First-principles data

Within r2SCAN, tetragonal Ba2NiO3F in P4/nmm is found to have a volume of 15.3 Å³/atom.
Within r2SCAN, monoclinic Cd2Hg3ZnS6 in Cm (at a pressure of 2 GPa) is found to have a computed band gap of 0.70 eV.
Within r2SCAN, monoclinic In2Ga2BAs5 in C2 is found to have a volume of 22.9 Å³/atom.
Within r2SCAN+rVV10, tetragonal BaSrCaFeO6 in I-4m2 is found to have a net moment of 0.40 μB/atom.
rhombohedral Sc2SiSe in R-3m (uniaxially strained by +1.5% along [11-20]) was studied in SevenNet-0 (machine-learned potential), where its volume equals 20.8 Å³/atom.
AuCu8 in I4/mmm was studied in SevenNet-l3i5 (machine-learned potential), where its elastic constant C44 equals 58.69 GPa, its Poisson's ratio (Hill average) equals 0.391, its longitudinal speed of sound in a polycrystal equals 4.389 km/s, its transverse speed of sound in a polycrystal equals 1.855 km/s and its elastic Debye temperature equals 268.6 K.
triclinic C6H2B2Br2Se4 in P-1 (in the unit cell of C6H2B2Cl2Se4) was studied in HSE06+D3(BJ) (remark: doubtful), where its hole mass (harmonic mean over directions) equals 2.749 m_e.
Within PBEsol, rhombohedral Ba4Pd4Li3CuZn4 in R3m is found to have a volume of 23.1 Å³/atom.